| Formula | Functional | Remark | Activation barrier from the adsorbed reactant [eV] |
|---|---|---|---|
| *CH$_{3}$CHCH$_{2}$N(CH$_{3}$)CH$_{3}$ → *CH$_{3}$CCH$_{2}$N(CH$_{3}$)CH$_{3}$ + *H on the Ni/Si-terminated NiSi(111) facet | rev-vdW-DF2 | this method missed its lab check | 1.22 |